* near-interface N dangling bond back-bonded to three Ga for Si3N4 on polar GaN faces, 1.0 Å into the GaN from interface 2, the N face, (000-1), of GaN against Si3N4, total charge 0, reaction: among the atoms of N• + H2, a step that breaks N-Si and forms N-H and Si-N: r²SCAN+rVV10 (remark: one path at one site in one model; a more direct path may be much lower; not checked against measurements) energy of the transition state relative to the neutral dangling bond alone and H2 in the gas 0.62 eV
* unsaturated bond on a Ge atom bonded to three other Ge atoms, close to the interface of HfO2 on Ge(001), 0.7 Å into the Ge from interface 2, the lower (001) face of Ge against HfO2, total charge 0, reaction: Ge• + H2 → Ge-H + H: HSE (remark: one path at one site in one model; the released atom ends up bonded, not free; an end point may not be fully relaxed; may include a change elsewhere in the stack; more than one step, with one saddle converged; not checked against measurements) energy of the transition state relative to the neutral dangling bond alone and H2 in the gas 1.27 eV
* Si2=N• dangling bond near the Si3N4/polar Al0.25Ga0.75N interfaces, 1.8 Å into the amorphous Si3N4 from interface 2, the N face, (000-1), of Al0.25Ga0.75N against Si3N4, total charge 0, reaction: among the atoms of N• + H2, a step that breaks N-H and N-H and forms N-Si, N-H and Si-H: HISS (remark: one path at one site in one model; a more direct path may be much lower; the dangling bond's spin starts on another atom; more than one step, with one saddle converged; not checked against measurements) energy of the transition state relative to the neutral dangling bond alone and H2 in the gas 0.09 eV
* a Si dangling bond (backed by two Ge and one Si) near the interface of HfO2/SiO2 on Si0.75Ge0.25(001) strained to Si, 0.6 Å into the Si0.75Ge0.25 from interface 4, the lower (001) face of Si0.75Ge0.25 against SiO2, total charge 0, reaction: Si• + H2 → Si-H + H: HISS (remark: one path at one site in one model; the released atom ends up bonded, not free; an end point may not be fully relaxed; more than one step, with one saddle converged; the same calculation in HSE06 missed its lab check) energy of the transition state relative to the neutral dangling bond alone and H2 in the gas 1.34 eV